DFT results

the reaction cod* → cyclo[CCH2CH2CHCHCH2CH2CH]* + H* on Ru(0001) (cod: 1,5-cyclooctadiene) was studied in RPBE//rev-vdW-DF2, where its E<sub>TS</sub> − E<sub>IS</sub>, with the adsorbed reactant as initial state equals 0.22 eV and its energy of the activated complex relative to the reactant in the gas phase equals 0.11 eV.
the reaction EtCpH* → (EtCp)* + H* on Mo(110) (EtCpH: 1-ethylcyclopentadiene) was studied in optB88-vdW//rev-vdW-DF2 (remark: the same calculation in rev-vdW-DF2 missed its lab check), where its E<sub>TS</sub> − E<sub>IS</sub>, with the adsorbed reactant as initial state equals 0.30 eV and its energy of the activated complex relative to the reactant in the gas phase equals -2.17 eV.
Within rev-vdW-DF2, the reaction H2* → 2 H* on Rh(111) precovered with 2.5 (EtCp) per nm² (1.57 nm² cell) (remark: this method missed its lab check on clean surfaces' barriers; an adsorbed state may be short-lived; it may split as it lands) is found to have an E<sub>TS</sub> − E<sub>IS</sub>, with the adsorbed reactant as initial state of 0.01 eV.
the reaction SiH2SiH2* → 2 SiH2* on Si-terminated hexagonal MoSi2(10-11) was studied in optB88-vdW//rev-vdW-DF2 (remark: the same calculation in rev-vdW-DF2 missed its lab check; the saddle has no imaginary mode on a rigid slab), where its E<sub>TS</sub> − E<sub>IS</sub>, with the adsorbed reactant as initial state equals 0.42 eV.
Within r2SCAN+rVV10//rev-vdW-DF2, IrO(CH<sub>2</sub>CHCH<sub>2</sub>)(a) → Ir(CH<sub>2</sub>CHCH<sub>2</sub>)(a) + O(a) on the Ir(111) facet (remark: the same calculation in rev-vdW-DF2 missed its lab check) is found to have an E<sub>TS</sub> − E<sub>IS</sub>, with the adsorbed reactant as initial state of 0.40 eV.